Calculated properties

Within HSE06 ΔSCF on r²SCAN geometries, C on O's site in monoclinic HfO2 in P21/c (charge +4, on the O site with 3 Hf at 2.04 to 2.14 Å, atom: O with 1 C at 1.31 Å and 3 Hf at 2.22 to 2.59 Å, 1.3 Å from the defect) (remark: such values missed their lab check) is found to have an O 1s BE shift referenced to the same crystallographic site in the pristine host of 4.16 eV and an O 1s core-level binding energy shift relative to the average over O sites in the perfect crystal of 3.90 eV.